DFT results

isolated C⁰–N⁰ atom pair, pair energy minus the sum of the isolated-atom energies, lowest state found by scalar-relativistic LDA (remark: not checked against measurements) => interaction energy (0.05 Å apart) 8780.6 eV, interaction energy (0.07 Å apart) 5632.7 eV, interaction energy (0.1 Å apart) 3396.6 eV, interaction energy (0.125 Å apart) 2405.8 eV, interaction energy (0.15 Å apart) 1773.3 eV, interaction energy (0.2 Å apart) 1039.8 eV